{"compound": "tetragonal Sc5Ni3", "space_group": "P4/mmm", "method": "HSE06 hybrid DFT", "volume per atom [Å3/atom]": 18}